DFT results

[r2SCAN] Nb3As (space group P42/n), (001) surface, ending in Nb (out of NbAs) over As (out of NbAs) and 2 Nb: tensile surface stress averaged over directions = 2.4 N/m
[r2SCAN+rVV10 with HSE06 band edges] GST124 (space group R3m, #160), H interstitial, at the defect's most favorable μ limit (remark: further charges may be stable): formation energy with Fermi level in mid gap = 1.46 eV